Simulation summary

monoclinic ZrO2 (space group P21/c), Sr on Zr's site next to a vacancy of O, charge -1, spin 1/2, on the O site with 3 Zr at a mean 2.09 Å, about C1 symmetry, nucleus: Zr with 6 O at 2.00 to 2.28 Å, 3.59 Å from the atom with the most spin
functional: PBEsol on HSE06 geometries
remark: hardly checked against measurements for such a metal; the orbital term is left out, and may be large; the isotropic part lacks core polarization
axial ⁹¹Zr hyperfine coupling b (A∥ = a + 2b): -13.6 MHz